Simulation summary

CoAu (No. 123) was studied in RPBE, where its density of states within about 0.4 eV of the Fermi level equals 1.418 states/eV per atom, its spin polarisation near the Fermi level equals -79.39 %, its shear modulus (Hill average) equals 36.38 GPa, its Young's modulus (Hill average) equals 100.8 GPa, its largest spin moment on one atom equals 1.852 μB and its Poisson's ratio (Hill average) equals 0.385.